crystal	symmetry	case	method	reciprocal of the direction-averaged inverse hole effective mass [m_0]
CsGeI2Br	#47	-2% uniaxial strain along [100]	GLLB-SC	0.401
BaCdAsF	P4/nmm	-	r²SCAN	0.425